Computed values

a stack of Pt₃Ag on cobalt on rhodium (111) at T = 200 °C was studied in RPBE adsorption energies and vibrations in a desorption rate by detailed balance, where its desorption temperature equals 219 K.